DFT results

As measured, Ge (Fd-3m) has a shear modulus of 54.5 GPa (isotropic aggregate from single-crystal data) and a Young's modulus of 128 GPa. At the PBEsol level, hexagonal-diamond Ge [P63/mmc, no. 194] shows a G_VRH of 45.99 GPa, an E_Hill of 112.0 GPa, a C11 of 132.7 GPa, a C12 of 37.53 GPa, a C13 of 25.23 GPa and a C33 of 153.6 GPa. According to PET-OMat-S+D3(BJ) (machine-learned potential), GeSSe [P3m1, no. 156] has a G_VRH of 16.97 GPa, an E_Hill of 44.09 GPa, a C11 of 113.0 GPa, a C12 of 44.48 GPa, a C13 of 17.61 GPa and a C33 of 28.90 GPa. At the PBE level, AgGaAsCl [I212121, no. 24] shows a G_VRH of 13.04 GPa, an E_Hill of 32.96 GPa, a Poisson's ratio (Hill) of 0.264, a polycrystalline longitudinal sound velocity of 2.994 km s⁻¹ and a polycrystalline transverse sound velocity of 1.695 km s⁻¹. According to SevenNet-0 (machine-learned potential), HfZr3O8 [R-3m, no. 166] has a G_VRH of 96.10 GPa, an E_Hill of 252.9 GPa, a C11 of 350.0 GPa, a C12 of 151.5 GPa, a C13 of 185.3 GPa and a C33 of 314.9 GPa. According to SevenNet-l3i5 (machine-learned potential), AgCrZrSe4 [P2/m, no. 10] has a G_VRH of 12.67 GPa, an E_Hill of 34.73 GPa, a Poisson's ratio (Hill) of 0.370, a polycrystalline longitudinal sound velocity of 3.299 km s⁻¹, a polycrystalline transverse sound velocity of 1.497 km s⁻¹ and a Debye temperature Θ_D from the average sound velocity of 174.7 K. At the PET-OMat-S (machine-learned potential) level, CSi7 [P-4m2, no. 115] shows a G_VRH of 65.16 GPa, an E_Hill of 160.9 GPa, a C11 of 187.3 GPa, a C12 of 45.49 GPa, a C13 of 67.08 GPa and a C33 of 175.5 GPa. According to r2SCAN+rVV10, WMoTe4 [P-6m2, no. 187] has a G_VRH of 31.01 GPa, an E_Hill of 73.87 GPa, a C11 of 133.9 GPa, a C12 of 29.64 GPa and a C13 of 11.26 GPa. According to SevenNet-0 (machine-learned potential), SrCaCr2Bi4 [P4mm, no. 99] (remark: not the ground state) has a G_VRH of 12.11 GPa, an E_Hill of 32.23 GPa, a C11 of 53.38 GPa, a C12 of 36.91 GPa, a C13 of 21.86 GPa and a C33 of 34.30 GPa. According to GFN1-xTB (tight binding), InGa3N3As [P3m1, no. 156] has a G_VRH of 32.39 GPa, an E_Hill of 85.40 GPa, a C11 of 122.2 GPa, a C12 of 52.48 GPa, a C13 of 51.39 GPa and a C33 of 153.9 GPa. At the Stillinger-Weber (force field) level, HgZn3S3Te [Cm] shows a G_VRH of 29.08 GPa and an E_Hill of 78.36 GPa. At the SevenNet-0 (machine-learned potential) level, MgWO4 [Cmcm, no. 63] shows a G_VRH of 32.78 GPa, an E_Hill of 80.08 GPa, a Poisson's ratio (Hill) of 0.222, a polycrystalline longitudinal sound velocity of 4.128 km s⁻¹, a polycrystalline transverse sound velocity of 2.469 km s⁻¹ and a Debye temperature Θ_D from the average sound velocity of 337.4 K. At the PBEsol level, Sc5GaN6 [C2/m] shows a G_VRH of 143.9 GPa, an E_Hill of 352.1 GPa, a Poisson's ratio (Hill) of 0.223, a polycrystalline longitudinal sound velocity of 9.164 km s⁻¹ and a polycrystalline transverse sound velocity of 5.470 km s⁻¹.